At the HSE06 ΔSCF on r²SCAN geometries level, an O atom (neighbours Ga at 1.89 Å (which has 4 O), Ga at 2.00 Å (3 O), In at 2.16 Å (5 O); 2.86 Å from the defect) at an O vacancy (charge 0; the missing O was bonded to 1 Ga and 2 Zn; nearest metals Ga at 1.4 Å, Zn at 1.6 Å, Zn at 2.4 Å, Zn at 3.2 Å and In at 3.5 Å) in a-InGaZnO4 (low density, 5.24 g/cc) (remark: not checked against measurements; a learned potential made the glass) shows an O 1s core-level shift (CLS) from the mean O binding energy in the pristine film of 0.04 eV.